Calculations on V₃OF₁₁ in P1 with r2SCAN+U+rVV10 yield an electrons per atom (filled shells, V 3d) of 2.7, a band centre from the valence band top (filled shells, V 3d) of -3.91 eV, an electrons per atom (filled shells, O 2p) of 4.4, a band centre from the valence band top (filled shells, O 2p) of -2.59 eV, an electrons per atom (filled shells, F 2p) of 5.5 and a band centre from the valence band top (filled shells, F 2p) of -3.78 eV.

With r²SCAN, we obtain for Ba6Ni25S27 in Pm-3m an absorption of a small sphere in water (400 to 700 nm) of 29 μm²/μm³ and an absorption of a small sphere in water (700 to 1350 nm) of 11 μm²/μm³.

Calculations on Nb4P3 in Cmcm with r²SCAN yield a plasma frequency of 2.51 eV, a rms Fermi velocity of 3.00 ×10⁵ m/s, a resistivity times mean free path of 25.1 ×10⁻¹⁶ Ω m², a lowest plasma frequency of 2.24 eV, a highest plasma frequency of 2.86 eV and a resistivity times mean free path along best axis of 20.8 ×10⁻¹⁶ Ω m².

With r²SCAN, we obtain for ScHf₂Ru₃ in P4/mmm a mean interband ε2 from 800 to 2500 nm of 12.

With r2SCAN with spin–orbit coupling, we obtain for KNa₂RhF₆ in P2₁/c a valence spin splitting of 0.00 meV, a valence spin splitting coefficient α of 0.00 eV Å, a conduction spin splitting of 0.00 meV and a conduction spin splitting coefficient α of 0.00 eV Å.

Calculations on LaIrH₆ in R-3m with r2SCAN shifted to the HSE06 gap yield a refractive index at long wavelengths of 2.50, an electronic permittivity of 6.27, a refractive index at 589 nm of 2.66, a birefringence at long wavelengths of 0.257, a birefringence at 589 nm of 0.317 and a Abbe number of 12.

With HSE06, we obtain for YBiO₄ in P2/c a calculated least direct gap of 2.22 eV, a calculated band gap with spin-orbit coupling of 2.20 eV and a calculated least direct gap with spin-orbit coupling of 2.26 eV.

With r²SCAN, we obtain for ordered Mg₀.₈Zn₀.₂In in P-1 a colour CIELAB (L*) of 95, a colour CIELAB (a*) of 0.00, a colour CIELAB (b*) of -1 and a colour CIELAB (C*) of 1.

With r2SCAN+U, we obtain for CsGeVF₆ in P1 an electron mass (at 2° from b) of 40 m_e.

Calculations on In₃GaBi in P2₁/m with r2SCAN+rVV10 yield a width of hyperbolic range of 0.00 eV and a mean interband ε2 from 800 to 2500 nm of 87.

With r²SCAN, we obtain for Ta₂Ni₃Pd₄ in C2/m an interband ε2 (0.5 eV) of 60, an interband ε2 (0.75 eV) of 40, an interband ε2 (1 eV) of 34, an interband ε2 (1.25 eV) of 35, an interband ε2 (1.5 eV) of 29 and an interband ε2 (2 eV) of 28.

With r²SCAN, we obtain for La4Ge3S12 in R3c an electrons per atom (filled shells, La 5d) of 1.6, an electrons per atom (filled shells, La 4f) of 0.2, a band centre from the valence band top (filled shells, La 4f) of -1.42 eV, an electrons per atom (filled shells, Ge 4s) of 1.2, a band centre from the valence band top (filled shells, Ge 4s) of -9.82 eV and an electrons per atom (filled shells, Ge 4p) of 2.2.

With r2SCAN+U shifted to the HSE06 gap, we obtain for Ba₃U₂PuO₉ in Cm a refractive index at 589 nm (along b) of 2.32, a refractive index at 589 nm (at 13° from a) of 2.34 and a refractive index at 589 nm (at 13° from c) of 2.38.

Calculations on Cs₃AsO₃S in P2₁/m with r2SCAN with spin–orbit coupling yield a valence spin splitting of 0.00 meV, a valence spin splitting coefficient α of 0.00 eV Å, a conduction spin splitting of 0.00 meV and a conduction spin splitting coefficient α of 0.00 eV Å.

With r2SCAN+U shifted to the HSE06 gap, we obtain for SrGd₂Co₂O₇ in P2₁ a calculated onset above band gap of 0.00 eV, an onset of direct absorption at 10 per μm of 2.09 eV and an efficiency of an ideal solar cell 0.5 μm thick by direct absorption of 23.8 %.

With r²SCAN, we obtain for ScHf2Co9 in R-3m a volume of 13.2 Å³ per atom.